wurtzite AlN (P63mc), Ru on Al's site, charge +2, spin 1/2, about Cs symmetry, nucleus: Al with 4 N at 1.86 to 1.96 Å, 3.18 Å from the atom with the most spin, mean of 2 alike / PBEsol on HSE06 geometries (remark: the isotropic part lacks core polarization) / a_iso(²⁷Al) 16.3 MHz / ²⁷Al dipolar hyperfine coupling b (A_∥ = a_iso + 2b) 2.41 MHz